First-principles data

Crystal; Symmetry; System; Method; Remark; Result
Fe6Ge2P(10-10) surface; No. 189; 21.8-Å-thick slab; r2SCAN; -; "density of states within about 0.2 eV of the Fermi level 0.497 states/eV per atom; spin polarisation near the Fermi level -35.38 %; largest spin moment on one atom 2.883 μB"
Cu5In(10-10) surface; No. 189; 7.9-Å-thick slab; r2SCAN; -; density of states within about 0.2 eV of the Fermi level 0.352 states/eV per atom
TaCo2Ni; -; (0001) film, about 12 Å thick (on the ordered crystal's own axes), with Ru for the outermost Co; HSE06; -; density of states within about 0.2 eV of the Fermi level 0.641 states/eV per atom
TaW; Fd-3m; -; r²SCAN+SOC; -; "density of states within about 0.2 eV of the Fermi level 0.749 states/eV per atom; mean Fermi velocity 6.318 10⁵ m/s"
Hf3TaRh2; P4/mmm; (110) surface, 4.6 Å film; PBEsol; -; density of states within about 0.2 eV of the Fermi level 0.868 states/eV per atom
Zr2Pd3NiAl2(11-20) surface; No. 156; 8.4-Å-thick slab; HSE06; -; density of states within about 0.2 eV of the Fermi level 0.449 states/eV per atom
V3Au2; I4/mmm; (110) surface, 4.3 Å film; r2SCAN; -; density of states within about 0.2 eV of the Fermi level 0.841 states/eV per atom
YCu4As2(100) surface; No. 136; 3.7-Å-thick slab; r2SCAN; -; density of states within about 0.2 eV of the Fermi level 0.442 states/eV per atom
La3GaO(110) surface; No. 123; 8.0-Å-thick slab; r2SCAN; -; density of states within about 0.2 eV of the Fermi level 0.699 states/eV per atom
ScHfRuCo(110) surface; No. 216; 8.9-Å-thick slab; HSE06; -; density of states within about 0.2 eV of the Fermi level 0.523 states/eV per atom
BaPdGa; -; slab model of the (110) surface, ~10 Å thick, indexed on the ordered crystal's axes; HSE06; -; density of states within about 0.2 eV of the Fermi level 0.526 states/eV per atom
Co4Pt5Cu; No. 123; -; HSE06; -; "density of states within about 0.2 eV of the Fermi level 0.406 states/eV per atom; spin polarisation near the Fermi level -42.41 %; largest spin moment on one atom 2.407 μB"
ScAuAgGa; F-43m; (110) surface, 6.9 Å film; r²SCAN+SOC; doubtful: the cells may differ in a second way, such as a distortion that only some of them made, so their differences needn't come from the stated change; density of states within about 0.2 eV of the Fermi level 0.560 states/eV per atom
Ru4PdSi5; P4/mmm; -; WC; -; density of states within about 0.2 eV of the Fermi level 0.202 states/eV per atom
EuTiO3Cl; -; (100) film, about 9 Å thick; PBEsol; -; "density of states within about 0.2 eV of the Fermi level 1.026 states/eV per atom; spin polarisation near the Fermi level 100 %; largest spin moment on one atom 6.035 μB"
Nb6MoRu(100) surface; No. 139; 11.3-Å-thick slab; LDA; -; density of states within about 0.2 eV of the Fermi level 0.918 states/eV per atom
TiAuZn2(110) surface; No. 216; 11.0-Å-thick slab; HSE06; -; density of states within about 0.2 eV of the Fermi level 0.259 states/eV per atom
ordered W0.75Mo0.25C; -; slab model of the (100) surface, t_film ≈ 7 Å, surface ∥ parent {11-20}_hex, Nb replacing the outermost Mo; PBEsol; doubtful; density of states within about 0.2 eV of the Fermi level 0.468 states/eV per atom
YSc3Ni4; No. 166; -; r²SCAN+rVV10; -; density of states within about 0.2 eV of the Fermi level 0.626 states/eV per atom
NbSn(001) surface; No. 63; 11.1-Å-thick slab; optB88-vdW; -; density of states within about 0.2 eV of the Fermi level 0.560 states/eV per atom
VSiTe; No. 129; -; HSE06+D3(BJ); -; density of states within about 0.2 eV of the Fermi level 0.420 states/eV per atom
Ni2AuIn4(10-11) surface; No. 166; 10.7-Å-thick slab; HSE06; -; density of states within about 0.2 eV of the Fermi level 0.347 states/eV per atom
Hf5NbIn2; I4/mmm; (100) surface, 10.8 Å film; HSE06; -; density of states within about 0.2 eV of the Fermi level 0.709 states/eV per atom
W2P3; No. 12; -; HSE06; -; density of states within about 0.2 eV of the Fermi level 0.239 states/eV per atom
ordered CrTeBr0.5I0.5; No. 25; nanosheet, 1-layer; r²SCAN+D3(BJ); -; "density of states within about 0.2 eV of the Fermi level 0.191 states/eV per atom; spin polarisation near the Fermi level 70.19 %; largest spin moment on one atom 3.258 μB"
TiNiSi(10-10) surface; No. 189; 15.7-Å-thick slab; BEEF-vdW; -; density of states within about 0.2 eV of the Fermi level 0.763 states/eV per atom
Ag4Cu(101) surface; No. 129; 11.3-Å-thick slab; PBEsol; -; density of states within about 0.2 eV of the Fermi level 0.268 states/eV per atom
YNi4Sn6(001) surface; No. 121; 9.3-Å-thick slab; r2SCAN; -; density of states within about 0.2 eV of the Fermi level 0.565 states/eV per atom
MgMnRhPt; -; (110) film, about 9 Å thick; PBEsol; -; "density of states within about 0.2 eV of the Fermi level 0.731 states/eV per atom; spin polarisation near the Fermi level 34.62 %; largest spin moment on one atom 3.828 μB"
ordered Hf0.75Ti0.25Bi; No. 59; nanosheet, number of layers: 2; SCAN+rVV10; doubtful; density of states within about 0.2 eV of the Fermi level 0.584 states/eV per atom
SrCaNb2O6; I-42m; (100) surface, 5.6 Å film; r2SCAN; -; density of states within about 0.2 eV of the Fermi level 0.557 states/eV per atom
TiNb2Mo(110) surface; No. 225; 4.5-Å-thick slab; HISS; -; density of states within about 0.2 eV of the Fermi level 1.054 states/eV per atom